DFT results

Q: What does PBEsol on r²SCAN geometries give for a recoiling Ga atom in hexagonal gallium nitride GaN (P63mc, hexagonal) (wurtzite structure, bonded to 4 N, 192-atom cell at 0 K, kicked along [-0.52 1 -0.48 0.13], 41° from pointing at a bonded neighbour, on a line that passes 0.5 Å from the Ga atom 3.2 Å ahead, one trajectory after a recoil of 46.9 eV) (remark: not checked against measurements)?
A: The highest potential energy of any trajectory frame, referenced to the ideal crystal is 34.39 eV.

Q: What does r²SCAN molecular dynamics give for a recoiling S atom in WS2 (2H polytype, bonded to 3 W, 150-atom cell at 0 K, at r2SCAN+rVV10's lattice, kicked about 3° off [0001], 47° from pointing at a bonded neighbour, on a line that passes 0.2 Å from the S atom 3.1 Å ahead, one trajectory after a recoil of 35.7 eV) (remark: may be off, as a trajectory didn't conserve energy well)?
A: The ΔE_pot at 3.88 fs (relative to the pristine crystal) is 3.33 eV, the ΔE_pot at 5.51 fs (relative to the pristine crystal) is 6.67 eV, the ΔE_pot at 8.17 fs (relative to the pristine crystal) is 12.78 eV, the ΔE_pot at 12.33 fs (relative to the pristine crystal) is 19.52 eV, the ΔE_pot at 18.34 fs (relative to the pristine crystal) is 18.84 eV and the ΔE_pot at 26.39 fs (relative to the pristine crystal) is 9.52 eV.